First-principles data

Q: What does ωB97M-V/SMD//B3LYP-D4 give for the intermediate in the aqueous oxidation of the Si-H bond of Si(OH)F2-H by HO2⁻ (3 further explicit waters, etchant at 1 mol/L, multistep oxidation; at this point: adduct)?
A: The Si-H WBO (bond to leaving group) is 0.79, the IAO charge on the central Si atom is 1.72 e and the IAO-derived partial atomic charge on the H being displaced is -0.27 e.

Q: What does rev-vdW-DF2//r2SCAN+rVV10 give for the reaction TiCl4 → TiCl3* + Cl* at a full inhibitor layer of bis(dimethylamino)dimethylsilane (bound by SiMe2(NMe2)2 → SiC4H12N* + C2H6N*; 1.1 per nm²), less one molecule per cell, on clean TiN(100) surface (cell footprint 1.78 nm²) (remark: not checked against measurements; its electronic state is in doubt)?
A: The E_TS relative to the separated reactants is -2.78 eV, the activation barrier from the adsorbed state is 1.19 eV, the ΔE‡ shift of the TS level by the inhibitor (inhibited − uninhibited, best site on each) is -0.16 eV and the reaction energy with the products still adsorbed, referenced to the separated reactants is -2.96 eV.

Task: estimate the PBE0-D3(BJ)//ωB97X-D3(BJ) result for electron-impact cracking of BFBr2 gas to BFBr⁺ + Br + 2e⁻ (remark: not checked against measurements).
Answer: E_th (thermochemical, 0 K) 12.07 eV

Task: estimate the PBEsol result for SrHfO3 with the perovskite structure (film orientation (001), biaxial strain +2%, space group Pnma (No. 62), pseudocubic frame with a ≤ b) (remark: not checked against measurements).
Answer: a-axis lattice constant 4.153 Å, lattice parameter b 4.153 Å, lattice constant c 4.021 Å, V/Z 69.35 Å^3 and avg. ∠M–X–M (X = anion linking MX₆ octahedra) 157.5 deg

Q: What does rev-vdW-DF2//r2SCAN+rVV10 give for the reaction O-H* + Ta(NMe2)5 → O-Ta(NMe2)4* + HNMe2 (Ta(NMe2)5 = pentakis(dimethylamido)tantalum) on model native oxide of Cu: Cu2O(100), bridging OH coverage 5.6 per nm² (cell footprint 1.43 nm²) (remark: not checked against measurements)?
A: The reaction energy with the products still adsorbed, referenced to the separated reactants is -1.57 eV, the ΔE_rxn (separated reactants → separated products) is -0.81 eV, the overall energy change from isolated reactants to isolated products (with annealing of the surface) is -1.34 eV and the energy required to desorb the gaseous product is 0.76 eV.

Task: estimate the HISS result for carbon at an interstitial site (C_i) in Ge (spin-polarized, total moment 0 μB at charge state 0 and 1 μB at charge state -1) (remark: the spin is unsure; a lower electronic state was found; the carrier changes its orbital on the way; one vibration describes it poorly; from an extrapolated curve; such barriers missed their lab check, and real ones can be far lower).
Answer: classical barrier for electron capture at charge state 0 (configuration-coordinate diagram) 0.32 eV and classical activation energy for hole capture at charge -1, from the CC diagram 0.20 eV

Task: estimate the r²SCAN result for substitutional Mn on the Hf site at the coherent (111) twin boundary with the mirror plane on the cation layer in HfN [Fm-3m].
Answer: magnetic moment of the manganese atom on the lattice site closest to the fault 3.92 Bohr magnetons and magnetic moment of Mn far from the fault 4.07 Bohr magnetons

Q: What does scalar-relativistic Hartree-Fock give for an isolated system of one neutral palladium atom and one neutral cadmium atom (lowest electronic state found, unrestricted calculation) (remark: unlike r2SCAN's)?
A: The net number of unpaired electrons at 0.45 Å is 6, the net number of unpaired electrons at 1.1 Å is 4 and the net number of unpaired electrons at 1.3 Å is 2.

Task: estimate the r2SCAN+rVV10 result for the 180° domain wall on (010) in polar orthorhombic (Pca21) ZrO2 (with the tetragonal pattern kept and the polar layers shifted by half a cell, strained across the polar axis by 0% along a and +3% along b) (remark: not checked against measurements).
Answer: domain wall formation energy (DWE) 228.1 mJ/m², barrier for the whole wall to move one step, with oxygen staying in its cation tetrahedron 49.5 mJ/m², critical field for rigid domain-wall motion at 0 K with oxygen remaining in its cation tetrahedron 3.1 MV/cm, ΔP across the wall (O staying in its cation tetrahedron) 97.5 μC/cm2 and lattice expansion perpendicular to the wall plane 5 pm

Task: estimate the ωB97X-D3(BJ) result for the transition state of the gas-phase reaction RuCp2 + Si(NH2)4 → Ru(NH2)Cp + Si(NH2)3(cyclo[CHCHCHCHCH]) (singlet path, step 2 of 2; second reactant: a molecular model of an amino group; surface modeled: silicon nitride) (remark: another of the model's groups binds in the highest saddle, which may lie too low).
Answer: Si–C distance (bond formed in the reaction) 1.92 Å and MBO of the Si–C bond that forms in the reaction 0.84

Task: estimate the HSE06 result for tantalum replacing hafnium (Ta_Hf) in monoclinic HfO2 [P2_1/c] (charge -1, spin 1, about C1 symmetry, nucleus: O with 2 Hf at 2.00 to 2.07 Å and 1 Ta at 2.11 Å, 2.11 Å from the atom with the most spin).
Answer: ¹⁷O hyperfine coupling (A_xx + A_yy + A_zz)/3 3.57 MHz, anisotropic part b of the ¹⁷O hyperfine interaction (A∥ = a_iso + 2b) -1.74 MHz, C_Q(¹⁷O) -1.60 MHz, asymmetry parameter of the electric-field-gradient (EFG) tensor 0.59, ∫(ρ↑ − ρ↓) dV over the atom's Voronoi cell 0.085 electrons and spin-up minus spin-down s occupation in the atom's PAW sphere -0.001 electrons

Task: estimate the r²SCAN result for Si [Fd-3m] (under a constant hydrostatic pressure of 4 GPa, in tension along [111], other stresses relaxed, stress and strain counted from the hydrostatic state).
Answer: volumetric strain at a tensile strain of 1% 0.6 %, volumetric strain at a tensile strain of 2.5% 1.5 %, volumetric strain at a tensile strain of 5% 3.1 %, volumetric strain at a tensile strain of 7.5% 4.8 %, volumetric strain at a tensile strain of 10% 6.6 % and volumetric strain at a tensile strain of 12.5% 8.4 %

Task: estimate the ωB97X-D3(BJ) result for the precursor complex in the gas-phase ligand metathesis of SiH2Cl2 with AlI3 giving SiH2ClI and AlClI2 (spin singlet).
Answer: entropy minus the summed entropies of the isolated reactants, all at 1 bar and 298 K -154.3 J/(mol K) and Hirshfeld fragment charge (first reactant) 0.20 e

Task: estimate the HSE06-D3(BJ)//r2SCAN+rVV10 result for the reaction OH* + MeSO3H → O3SMe* + H2O (surface group's replacement) on hydroxylated α-Al2O3(0001), with 15.3 bridging OH per nm² (1.37 nm² cell) (remark: not checked against measurements).
Answer: E_ads before reaction (negative = bound) -1.09 eV and ΔE_rxn from the separated reactants to the separated products -0.85 eV

Task: estimate the r²SCAN result for an In atom (bonded to 6 O and 1 H; to 7 O without the defect; 2.03 Å from the defect) at an O vacancy holding two H (charge 0; as two H on metals; the missing O was bonded to 3 In and 1 Zn; nearest metals Zn at 1.9 Å, In at 2.2 Å, In at 2.2 Å, In at 2.3 Å and Ga at 3.1 Å) in InGaZnO4 quenched into the amorphous state at 3 K ps⁻¹ (remark: not checked against measurements; a learned potential made the glass; with the core hole its sign may differ).
Answer: initial-state indium 1s core-electron binding energy minus its mean value in the film without defects 0.06 eV and initial-state In 1s core-level shift (CLS) from the same atom's binding energy in the pristine structure 0.33 eV

Task: estimate the r²SCAN result for fluorine incorporated in place of oxygen in an amorphous oxide of In, Ga and Zn in the atomic ratio 5:1:6 (first shell of the O site before the defect is introduced: Ga at 1.82 Å, In at 2.15 and 2.16 Å) (remark: a learned potential made the glass; not checked against measurements; one site in one model; may include the glass's own relaxation; in a larger cell the conduction band may take its electrons).
Answer: charge-state transition level (1+/1-) under the CBM -1.66 eV

Q: What does r2SCAN+rVV10 give for O-deficient, N-doped tetragonal HfO2 (P42/nmc) with 6.25% N on anion sites and 3.12% compensating vacancies on O sites (variable-cell relaxation to zero stress, Hf32O58N4 supercell) (remark: the tetragonal cell is distorted, and is tetragonal only on average)?
A: The ⟨Z*⟩ of Hf is 5.18 e, the ⟨Z*⟩ of O is -2.64 e and the ⟨Z*⟩ of N is -3.19 e.

Task: estimate the r2SCAN ΔSCF on r2SCAN+rVV10 geometries result for a surface Si atom (bonded to H, 4 Ni and Si; 0.1 Å above the adsorbate-free surface's top heavy atom) beside reacted HF (split into F (on Si) and H (on Si)) on clean NiSi(010) slab (Miller indices referred to the Pnma cell with b shortest) (surface coverage 0.89 nm⁻²) (remark: its lab check passed, but had no case like this; the thin slab distorts; the surface is metastable, as it has a lower form; other products may be lower).
Answer: Si 2p3/2 core-level binding energy relative to E_F (calibrated against one experimental peak) 99.09 eV, Si 2p3/2 binding energy shift relative to the substrate peak -0.47 eV, initial-state contribution to the substrate-referenced silicon 2p3/2 binding-energy shift -0.57 eV and core-hole screening contribution to the Si 2p3/2 BE shift relative to the substrate signal 0.10 eV

Task: estimate the PBEsol result for tetragonal P42/nmc HfO2 with Fe substituting 18.8% of the cation sites and charge-compensating vacancies on 4.69% of the O sites (zero pressure, one Hf26Fe6O61 SQS) (remark: the same calculation in r2SCAN+rVV10 missed its lab check; the tetragonal cell is distorted, and is tetragonal only on average; the gap is narrow, which makes responses unsure).
Answer: ⟨ε^S⟩, static relative permittivity 34.8, lowest eigenvalue of the clamped static dielectric tensor 23.7, intermediate principal static dielectric constant at constant strain 29.9 and highest principal static relative permittivity at constant strain 50.9

Q: What does harmonic transition-state theory on RPBE//rev-vdW-DF2 give for the dissociation of adsorbed Hacac into adsorbed acac and H on Ru(10-15) (Hacac: acetylacetone (enol), acac: acetylacetonate)?
A: The log10 of the forward rate constant in s⁻¹ at 200 °C is 7.2, the log10 of the forward rate constant in s⁻¹ at 300 °C is 8.2, the log10 of the forward rate constant in s⁻¹ at 400 °C is 9.0, the common logarithm of the rate constant of the back reaction in s⁻¹ per site, at 300 °C and unit coverages is 1.1 and the log10 of the reaction probability per gas-surface collision at 300 °C is -3.7.

Q: What does r²SCAN give for Sb substituting for Si at the coincidence interface of tetragonal WSi2(110) with Si-terminated 3C-SiC(111) (one solute per 0.71 nm² of interface, lattice-matched at 4:9 surface cells with a 0.2° twist, mismatch strain of -1.7% and -2.5% taken up by SiC) (remark: this method missed its lab check; an idealized interface, with no sites tried inside the SiC; includes a transfer of charge that parted faces wouldn't have)?
A: The Rice-Wang ΔW_sep per solute, solute retained on the cleaved SiC surface (< 0 embrittling) is -2.10 eV and the change in work of separation per unit area, solute on the SiC fracture surface is -0.47 J/m2.

Q: What does r2SCAN+rVV10//rev-vdW-DF2 give for the reaction MoO2(NH3)Br* → MoO2(NH3)* + Br* on Mo/N-terminated β-Mo2N(001) (remark: the same calculation in rev-vdW-DF2 missed its lab check; the barrier may be too low, as DFT didn't follow the whole path)?
A: The E_TS − E_IS, with the adsorbed reactant as initial state is 0.35 eV.

Task: estimate the rev-vdW-DF2 result for the reaction Cu(iPr-amd)* → Cu(CH3CH(CH2)NC(CH3)NCH(CH3)CH3)* + H* on Al-terminated θ-CuAl2(001) precovered with 3.8 CH3 per nm² (1.83 nm² cell, iPr-amd: N,N'-diisopropylacetamidinate) (remark: this method missed its lab check on clean surfaces' barriers; the surface itself rearranges; the layer rearranges into a lower form than its reference; the search may have missed a lower arrangement of the layer).
Answer: E_TS − E_IS, with the adsorbed reactant as initial state 1.78 eV

Q: What does LAK on r2SCAN geometries give for a Ga atom (neighbours O at 1.81, 1.86 and 1.92 Å; nearest metal In at 2.92 Å; 1.68 Å from the defect) with the most spin in its sphere at an O vacancy (charge +1; the missing O was bonded to 1 In, 1 Ga and 1 Zn; nearest metals Ga at 1.7 Å, Zn at 1.9 Å, In at 2.1 Å, In at 3.2 Å and Ga at 3.3 Å) in amorphous In-Ga-Zn oxide (In:Ga:Zn = 4:2:3) (remark: a learned potential made the glass; this form is never the stable one in HSE06)?
A: The s-like net spin within the atom's PAW radius is 0.119 electrons, the p-projected spin density integrated over the atomic PAW sphere is 0.114 electrons and the l = 2 spin population in the atom's PAW augmentation sphere is 0.001 electrons.